Compound	Symmetry	Case	Theory	Remark	Result
AlAs	-	Te-for-As substitution, site fraction 1/16	revPBE	doubtful	total magnetization of the cell 0.059 Bohr magnetons; largest on-site spin moment 0.001 Bohr magnetons
ordered Sn₁.₅GeSi₀.₅N₄	#6	C-for-N substitution (site 8 of 8), 6.25% C-doped	PW91	-	total magnetization of the cell 1 Bohr magnetons; largest on-site spin moment 0.563 Bohr magnetons
ordered Ge₁.₅Si₁.₅N₄	#146	neutral vacant Si site, supercell of 28 atoms	optB88-vdW	-	total magnetization of the cell 4 Bohr magnetons; largest on-site spin moment 0.708 Bohr magnetons
YSc₃AlN₅	#160	C-for-N substitution (site 1 of 5), site fraction 1/15	r²SCANh	doubtful	total magnetization of the cell 0.333 Bohr magnetons; largest on-site spin moment 0.194 Bohr magnetons
ordered Ba₀.₅Sr₀.₅TiO₃	#160	P-for-O substitution (5-fold site), site fraction 1/18	PBEsol	doubtful	total magnetization of the cell 0.200 Bohr magnetons; largest on-site spin moment 0.069 Bohr magnetons
ordered MoS₀.₅Se₀.₅Te	#156	neutral Mo antisite on the Te site (site 1 of 2), supercell of 24 atoms	PBE	-	total magnetization of the cell 2 Bohr magnetons; largest on-site spin moment 1.271 Bohr magnetons
layered LiCoO₂	-	Cr-for-Co substitution, biaxial ε_∥ = +2% on (0001), doping level 1/13	PBE	doubtful	total magnetization of the cell 3 Bohr magnetons; largest on-site spin moment 2.297 Bohr magnetons
ordered W₀.₅Mo₀.₅Se₂	#164	Sb-for-Se substitution (site 2 of 4), site fraction 1/24	PBE+D3(BJ)	doubtful	total magnetization of the cell 0.138 Bohr magnetons; largest on-site spin moment 0.020 Bohr magnetons
α-KHF2	I4/mcm	O substituting for F, 1 in 16	vdW-DF	-	total magnetization of the cell 1 Bohr magnetons; largest on-site spin moment 0.876 Bohr magnetons
CaMgC₂N₄	#12	Na-for-Ca substitution, site fraction 1/4	PBEsol	doubtful	total magnetization of the cell 0.495 Bohr magnetons; largest on-site spin moment 0.033 Bohr magnetons
ZrGeO₄	#22	N-for-O substitution (3-fold site), +1.5% biaxial strain in the (110) plane (indexed on the ordered cell), 1 in 20	r2SCAN	-	total magnetization of the cell 1 Bohr magnetons; largest on-site spin moment 0.523 Bohr magnetons
ordered WS₀.₇₅Se₁.₂₅	#156	Ta-for-W substitution (site 4 of 4), site fraction 1/12	optB88-vdW	doubtful	total magnetization of the cell 0.223 Bohr magnetons; largest on-site spin moment 0.050 Bohr magnetons
cubic SrF2	Fm-3m	neutral Sr vacancy, 24-atom cell	LDA	-	total magnetization of the cell 2 Bohr magnetons; largest on-site spin moment 0.143 Bohr magnetons
ordered Sc₀.₅In₀.₅N	#166	neutral vacant N site, supercell of 28 atoms	PBEsol	doubtful	total magnetization of the cell 0.246 Bohr magnetons; largest on-site spin moment 0.016 Bohr magnetons
ordered Hf₀.₅Zr₀.₅SiO₄	#119	neutral vacant Si site (site 2 of 2), supercell of 36 atoms	LDA	-	total magnetization of the cell 4 Bohr magnetons; largest on-site spin moment 0.500 Bohr magnetons
TiSn₂S₄Se₂	#156	neutral native Ti interstitial, supercell of 36 atoms	rev-vdW-DF2	doubtful: the moment doesn't fit the electron count, so bands are partly filled on this k-mesh	total magnetization of the cell 0.626 Bohr magnetons; largest on-site spin moment 0.144 Bohr magnetons
Ba3ZrSn2O9	P-3m1	neutral Sn vacancy, 45-atom cell	PBEsol	-	total magnetization of the cell 4 Bohr magnetons; largest on-site spin moment 0.383 Bohr magnetons
cubic SrCl₂	-	neutral H in an interstitial position, supercell of 24 atoms	PBE+D3(BJ)	-	total magnetization of the cell 1 Bohr magnetons; largest on-site spin moment 0.365 Bohr magnetons
HgZnSTe	R3m	N substituting for S (next to 4 Hg), 1 in 8	PBE	doubtful: the moment doesn't fit the electron count, so bands are partly filled on this k-mesh	total magnetization of the cell 0.635 Bohr magnetons; largest on-site spin moment 0.081 Bohr magnetons
ordered AlP₀.₅As₀.₅	#115	neutral vacant Al site, supercell of 32 atoms	PBE+D3(BJ)	doubtful: the moment doesn't fit the electron count, so bands are partly filled on this k-mesh	total magnetization of the cell 1.667 Bohr magnetons; largest on-site spin moment 0.161 Bohr magnetons
ordered Mg₀.₇₅Zn₀.₂₅F₂	#71	neutral vacant F site (site 2 of 3), supercell of 36 atoms	PBEsol	-	total magnetization of the cell 1 Bohr magnetons; largest on-site spin moment 0.254 Bohr magnetons
InScZnO₄	#160	neutral F in an interstitial position, supercell of 28 atoms	r2SCAN	doubtful: the moment doesn't fit the electron count, so bands are partly filled on this k-mesh	total magnetization of the cell 0.556 Bohr magnetons; largest on-site spin moment 0.060 Bohr magnetons
zinc blende GaN	-	O-for-N substitution, site fraction 1/16	r2SCAN	doubtful	total magnetization of the cell 0.375 Bohr magnetons; largest on-site spin moment 0.012 Bohr magnetons
GaBP₂	#160	neutral Cu in an interstitial position, 28-atom supercell under +1% (0001) biaxial strain ({111} of the parent cubic lattice)	PBE	doubtful: the moment doesn't fit the electron count, so bands are partly filled on this k-mesh	total magnetization of the cell 0.556 Bohr magnetons; largest on-site spin moment 0.038 Bohr magnetons
SrHfO3	Cmcm	N substituting for O (site 3 of 3), 8.33% N	LDA	-	total magnetization of the cell 1 Bohr magnetons; largest on-site spin moment 0.578 Bohr magnetons
cassiterite (SnO₂)	-	N-for-O substitution, site fraction 1/32	r²SCAN+D3(BJ)-ATM	-	total magnetization of the cell 1 Bohr magnetons; largest on-site spin moment 0.727 Bohr magnetons
cubic perovskite SrTiO₃	-	In-for-Ti substitution, 25% In-doped	PBE0	doubtful	total magnetization of the cell 0.497 Bohr magnetons; largest on-site spin moment 0.054 Bohr magnetons
HgP₄	#14	neutral P antisite on the Hg site, supercell of 40 atoms	PBEsol	-	total magnetization of the cell 1 Bohr magnetons; largest on-site spin moment 0.150 Bohr magnetons
ordered PbZr₀.₅Ti₀.₅O₃	#99	Sb-for-Ti substitution, site fraction 1/4	PBEsol	-	total magnetization of the cell 0.926 Bohr magnetons; largest on-site spin moment 0.211 Bohr magnetons
La2NiZnO6	R-3	neutral La-on-Ni antisite, 40-atom cell	PBEsol	-	total magnetization of the cell 0.998 Bohr magnetons; largest on-site spin moment 0.073 Bohr magnetons
HfSnSi2O8	I-4m2	Bi substituting for Sn, 1 in 4	PBE	doubtful	total magnetization of the cell 0.103 Bohr magnetons; largest on-site spin moment 0.015 Bohr magnetons
bcc Fe	Im-3m	Ag substituting for Fe, 1 in 32	LDA	doubtful	total magnetization of the cell 68.03 Bohr magnetons